Compound; Case; Theory; Remark; Q_Bader of N (ground state) [e]; Bader charge of N with the core hole (hole charge included) [e]
a-Si₃N₄ with 4.3 NH₂ sites and 4.3 NH sites per nm² of surface; "surface N atom (bonded to H and Si, and to Hf of the adsorbate; 0.9 Å below the adsorbate-free surface's top heavy atom) beside the adsorbed product of the step N-H* + HfCl4 → N-HfCl3* + HCl, coverage 0.86 × 10¹⁴ cm⁻²"; r2SCAN on r2SCAN+rVV10 geometries; "one small patch, and a learned potential made the glass; the surface is metastable, as it has a lower form; the product may have lower forms"; -1.77; -1.46